Formula & Case & Theory & Remark & Out-of-plane electric field in the film (negative if it opposes the polarization) [MV/cm] \\
\hline
Mo(110)/w-Al$_{0.75}$Sc$_{0.25}$N(0001)/Mo(110) capacitor in short circuit & 8 cation planes thick, ordered alloy with zigzag chains of the rarer cation, bcc Mo strained to fit the film, abrupt single-domain model & PBEsol on r2SCAN+rVV10 geometries & not checked against measurements; the electrode is strained by up to 6.3% & 4.2 \\
ferroelectric orthorhombic (Pca2_1) ZrO$_2$ (001) film sandwiched between short-circuited NiO$_2$-terminated LaNiO$_3$(001) electrodes & 8 cation planes thick, cubic perovskite LaNiO3 strained to fit the film, abrupt single-domain model, polarization counted from cubic fluorite & PBEsol on r2SCAN+rVV10 geometries & not checked against measurements; the electrode is strained by up to 5.7%; an electrode reconstructed; carriers spilled into the film in r2SCAN+rVV10, so barriers and fields reflect a pinned band edge, not the interface & -1.3 \\